Calculated properties

F occupying the oxygen site in amorphous 10:1:1 In-Ga-Zn oxide, averaged over sites
functional: DFT-HSE06
remark: a learned potential made the glass; not checked against measurements; a lower hop is often missed; one hop doesn't show how mobile it is; the sites that gave a value needn't be typical
lowest E_m for one F hop, q = +1: 1.74 eV

a bilayer of BiTeI (I-Bi-Te from the bottom) on BiTeI (Te-Bi-I from the bottom) in AbC AcB stacking, sites lettered from the bottom, anions in capitals
functional: HSE06 on r2SCAN+rVV10 geometries
remark: not checked against measurements
theoretical band-gap energy: 1.98 eV

3C-silicon carbide, Au_{C}, 1 × 10²⁰ cm⁻³ defects in the +2 charge state, 1 unpaired electron each, at 300 K in the relaxation time approximation, excluding scattering by free carriers
functional: r2SCAN + T-matrix and Boltzmann transport
remark: this method missed its lab check on dopants that give free carriers; the defect's scattering is probably a little low; leaves out scattering by the defect's spin or reorientation; may not be converged in the phonon mesh; rough, as its electronic state depends on the k-points; its structure depends on the supercell's size
50% accumulation frequency of the lattice thermal conductivity: 5.9 THz
phonon MFP at 50% thermal conductivity accumulation: 110 nm

an O vacancy with added H near the interface of Al2O3 on As-terminated In0.5Ga0.5As(001), 5.2 Å into the amorphous Al2O3 from interface 1, the upper As-terminated (001) face of In0.5Ga0.5As against Al2O3
functional: DFT-HSE06
remark: one site in one model; the passivant doesn't stay bonded at the defect
net spin moment, q = +3: 0.00 μB
shortest interatomic distance from the H atom to a bonded neighbour, O, charge state +3: 0.963 Å
Q(H) from IAO analysis, charge state +3: 0.40 e